HSE06 run on orthorhombic PdNbSi [Pnma], Pt_Pd center, 1 out of 8 finished: N(E) within ~0.4 eV of E_F = 0.407 states/eV per atom
r2SCAN+SOC run on Au4Ag [I4/mmm], In substituting for Ag, 1 in 5 finished: N(E) within ~0.4 eV of E_F = 0.268 states/eV per atom
r2SCAN run on Fe6Ga2N [P4/mmm], Mn substituting for Fe (12-fold site), 1 in 24 finished: N(E) within ~0.4 eV of E_F = 0.580 states/eV per atom, spin polarisation near the Fermi level = -48.53 %, total magnetization of the cell = 60.53 μB, maximum local spin moment = 3.338 μB
r2SCAN run on 3R-tantalum diselenide, Bi_Ta center, 25% Bi doping finished: N(E) within ~0.4 eV of E_F = 0.299 states/eV per atom